Calculated properties

## Sc₃AuN(121) surface in Imma, no. 74
r2SCAN results
specific surface energy: 1.71 J m⁻²

## Cr3AlC2 in P63/mmc, (10-10) surface
r2SCAN results
specific surface energy: 1.71 J m⁻²

## Y₂SiTe(10-17) surface in R-3m, no. 166
r2SCAN results
specific surface energy: 0.83 J m⁻²

## GaAlP2 in P-4m2, (100) surface
r2SCAN+rVV10 results
specific surface energy: 1.12 J m⁻²

## CuHg₃Cd₈Te₁₂(110) surface in P1, no. 1
r2SCAN+rVV10 results
specific surface energy: 0.40 J m⁻²

## Na₂Mn(SO₄)₂(110) surface in C2/c, no. 15
r2SCAN+U+rVV10 results
specific surface energy: 0.62 J m⁻²

## SrTi₇Al₂₄(111) surface in P4/mmm, no. 123
r2SCAN results
specific surface energy: 1.29 J m⁻²

## VS₃(10-2) surface in P2₁/m, no. 11
r2SCAN+D4 results
remark: may be polar
specific surface energy: 0.34 J m⁻²

## Ag₃BiSe₄(20-1) surface in C2/m, no. 12
r2SCAN results
specific surface energy: 0.40 J m⁻²

## TiPt₂Cu(211) surface in P4/mmm, no. 123
r2SCAN+rVV10 results
specific surface energy: 2.09 J m⁻²

## Sc₃Tc(10-11) surface in P6₃/mmc, no. 194
r2SCAN results
remark: perhaps lowered by a distortion
specific surface energy: 1.20 J m⁻²

## Ti₂TaMo₂(20-25) surface in R-3m, no. 166
r2SCAN results
specific surface energy: 2.71 J m⁻²

## TiVN(001) surface in P4/nmm, no. 129
r2SCAN results
specific surface energy: 1.84 J m⁻²

## LaNi₄Sb₃O₁₂(10-1) surface in P1, no. 1
r2SCAN+U+rVV10 results
specific surface energy: 1.31 J m⁻²

## ZrRh(131) surface in Cmcm, no. 63
r2SCAN results
specific surface energy: 1.73 J m⁻²

## MgV₄₇N₂₄(021) surface in Cm, no. 8
r2SCAN results
specific surface energy: 2.77 J m⁻²

## CsI5 in Cmcm, (011) surface
r2SCAN+rVV10 results
specific surface energy: 0.21 J m⁻²

## SrLaAuSi₃(110) surface in Fmmm, no. 69
r2SCAN results
specific surface energy: 0.97 J m⁻²

## Zn₃BeO₄(110) surface in I-42m, no. 121
r2SCAN+rVV10 results
specific surface energy: 1.43 J m⁻²

## NiGa₃(NO₂)₄(NO₃)₁₆(001) surface in P1, no. 1
r2SCAN+rVV10 results
remark: may be polar
specific surface energy: 0.22 J m⁻²

## Gd₂HgS₄(100) surface in Fd-3m, no. 227
r2SCAN results
specific surface energy: 0.52 J m⁻²

## Sc₂OsCd(331) surface in Fm-3m, no. 225
r2SCAN results
specific surface energy: 1.54 J m⁻²

## La2Pt3GaSi4 in Ibam, (211) surface
r2SCAN results
specific surface energy: 1.33 J m⁻²

## Ca4Al2Si2O11 in C2, (20-1) surface
r2SCAN results
specific surface energy: 0.98 J m⁻²

## TaNb₆Sb(100) surface in Pm-3, no. 200
r2SCAN results
specific surface energy: 2.22 J m⁻²

## Rb₂Sb₄S₇(100) surface in P2₁/c, no. 14
r2SCAN results
specific surface energy: 0.17 J m⁻²

## Ti₅Cu₃(001) surface in P4/mmm, no. 123
r2SCAN results
specific surface energy: 1.85 J m⁻²

## LiRh₂Sb(110) surface in Fm-3m, no. 225
r2SCAN results
specific surface energy: 1.21 J m⁻²

## Zn3O(SO4)2 in P21/m, (101) surface
r2SCAN+rVV10 results
specific surface energy: 0.72 J m⁻²

## BaAgBi(11-24) surface in P6₃/mmc, no. 194
r2SCAN results
specific surface energy: 0.56 J m⁻²

## Zr2Co17 in R-3m, (21-31) surface
r2SCAN results
specific surface energy: 2.49 J m⁻²

## AgZnGaSe3 in I-42d, (110) surface
r2SCAN+rVV10 results
specific surface energy: 0.47 J m⁻²